Simulation summary

| formula | symmetry | case | functional | remark | θD^el [K] | measured |
|---|---|---|---|---|---|---|
| AlIn3Sb4 | Pmm2 | - | DFT-PBEsol | - | 209.5 | - |
| PbSi5C6 | P3m1 | - | GFN1-xTB (tight binding) | - | 710.7 | - |
| Li2NbO6Ta | R-3 | - | DFT-PBEsol | - | 610.0 | - |
| CuNaO | P4/mmm | - | DFT-PBEsol | - | 418.1 | - |
| AgAlCu | P3m1 | - | DFT-PBEsol | - | 313.2 | - |
| C2TiZr | P4/mmm | with the lattice vectors of TiTaC2 | revPBE | - | 848.3 | - |
| Ag3Pd | P-6m2 | - | DFT-PBEsol | - | 264.0 | - |
| CdMgSSe | Pmm2 | - | DFT-r2SCAN | - | 237.4 | - |
| AlGaIn6N8 | Pm | - | GFN1-xTB (tight binding) | - | 306.8 | - |
| CNSc2 | R-3m | - | DFT-PBE | - | 697.6 | - |
| omega-phase Hf | - | - | DFT (LDA) | - | 253.7 | Hf (phase not stated): Debye temperature = 262 K (4.62 K, calorimetric) |
| Heusler AlMn2V | Fm-3m | - | DFT-PBEsol | doubtful | 594.3 | - |